DFT results

Cs<sub>2</sub>MgSnTe<sub>4</sub> (cesium magnesium tin telluride) (I-42m, No. 121) by r2SCAN -> m<sub>e</sub>* 0.53 mₑ
CdZnSi<sub>2</sub>As<sub>4</sub> (I-4, No. 82) by HLE16 -> m<sub>e</sub>* 0.09 mₑ
Ba2Ca2SbBiS (I4mm) by rev-vdW-DF2 -> m<sub>e</sub>* 0.15 mₑ
SrGa<sub>2</sub>S<sub>4</sub> (strontium gallium sulfide) (I422, No. 97) by r2SCAN -> m<sub>e</sub>* 0.43 mₑ
Rb<sub>5</sub>Cl<sub>4</sub>I (C2/m, No. 12) by mTASK (remark: doubtful) -> m<sub>e</sub>* 0.47 mₑ
AlSb (aluminum antimonide) (P4<sub>2</sub>/mnm, No. 136) by r2SCAN -> m<sub>e</sub>* 0.23 mₑ [expt.: AlSb (zincblende, F-43m): electron mass = 0.39 m_e]
Tl<sub>2</sub>HgSe<sub>2</sub> (thallium mercury selenide) (Pbam, No. 55) by r²SCAN+rVV10 -> m<sub>e</sub>* 0.28 mₑ
Mg<sub>3</sub>ZnS<sub>3</sub>Te (Pmm2, No. 25) by PBEsol -> m<sub>e</sub>* 0.22 mₑ
NbPo<sub>2</sub>H (R3m, No. 160) by r²SCAN+rVV10+SOC -> m<sub>e</sub>* 0.43 mₑ
CuI (P-3m1), sheet, 1 layer by HSE06+D3 -> m<sub>e</sub>* 0.32 mₑ
W<sub>2</sub>Se<sub>3</sub>Te (P2/m, No. 10), nanosheet, 2-layer by TASK -> m<sub>e</sub>* 0.39 mₑ
Ca2HgBr6 (C2/m) by r²SCAN+D3(BJ) -> m<sub>e</sub>* 0.45 mₑ
AlPS<sub>4</sub> (C2/m, No. 12), nanosheet, 2-layer by r²SCAN+D4 -> m<sub>e</sub>* 0.48 mₑ
MgMn<sub>2</sub>O<sub>8</sub> (magnesium manganese oxide) (P-3m1, No. 164) by LDA+U -> m<sub>e</sub>* 3.02 mₑ
SrCaNi4F12 (C2/m) by PBEsol (remark: doubtful) -> m<sub>e</sub>* 5.26 mₑ
Li<sub>2</sub>RaGeTe<sub>4</sub> (I-42m, No. 121) by LAK -> m<sub>e</sub>* 0.35 mₑ
SnSiO<sub>4</sub> (P6<sub>3</sub>, No. 173) by r²SCAN-L -> m<sub>e</sub>* 0.60 mₑ
Mg2SiGeP2As2 (C2) by r2SCAN (remark: doubtful: two programs disagree under PBEsol) -> m<sub>e</sub>* 0.62 mₑ
In4Ta3NbO16 (C2) by PBEsol -> m<sub>e</sub>* 3.09 mₑ
FrCdI<sub>3</sub> (francium cadmium iodide) (C2/m, No. 12) by r2SCAN -> m<sub>e</sub>* 0.36 mₑ
Ca2In2S5 (P-3m1), sheet, 2 layers by rVV10 -> m<sub>e</sub>* 0.18 mₑ
K<sub>5</sub>AuI<sub>4</sub> (potassium gold iodide) (I4/mmm, No. 139) by HSEsol -> m<sub>e</sub>* 0.62 mₑ
K<sub>2</sub>PbSnAs<sub>2</sub> (potassium lead tin arsenide) (P3m1, No. 156) by TM -> m<sub>e</sub>* 0.15 mₑ
Cu<sub>4</sub>Hg<sub>2</sub>SnGeS<sub>8</sub> (Amm2, No. 38) by TASK -> m<sub>e</sub>* 0.12 mₑ